First-principles data

formula; space group; system; functional; lattice thermal conductivity within one 100 nm grain (a) [W/(m K)]; lattice thermal conductivity within one 100 nm grain (b) [W/(m K)]; lattice thermal conductivity within one 100 nm grain (c) [W/(m K)]
triclinic Na4GeO4; P-1, triclinic; at 300 K; r²SCAN; 2.7; 2.8; 2.8
orthorhombic CsYCdSe3; Cmcm, orthorhombic; at 600 K; r2SCAN+rVV10; 0.89; 0.32; 0.67
tetragonal SrAg2P4O12; P4/nbm, tetragonal; at 300 K; r²SCAN; 1.3; 1.3; 1.4
rhombohedral Mn3WO6; R-3, rhombohedral; at 300 K; r2SCAN+U; 1.9; 1.9; 1.6
tetragonal ZnInGaTe4; I-4, tetragonal; at 600 K; r2SCAN+rVV10; 1.2; 1.2; 1.5
triclinic SrFe2(P2O7)2; P-1, triclinic; at 300 K; r2SCAN+U; 2.3; 2.5; 1.8
CaZnGe2N4; I-4; at 300 K; r²SCAN; 7.2; 7.2; 6.2
triclinic FeTi4(PO4)6; P-1, triclinic; at 300 K; r2SCAN+U; 1.8; 1.8; 1.8